Computed values

compound & space group & method & remark & formation energy [eV per atom] & measured \\
\hline
Pd4GeSi & P-6m2 & PET-OMat-S (machine-learned potential) & - & -0.46 & - \\
PdPt2NiSi4 & Pm & MACE-MPA-0 (machine-learned potential) & - & -0.61 & - \\
CaFeSn & Imm2 & PBE & - & -0.14 & - \\
3C-SiC & F-43m & r2SCAN & doubtful: it includes the strain energy of another functional's geometry & -0.36 & formation enthalpy -62.7 kJ/mol (3C, 298 K) \\